compound & space group & functional & V/N [Å³ per atom] \\
\hline
Au3 Cu3 Sn2 & Amm2 & r²SCAN & 17 \\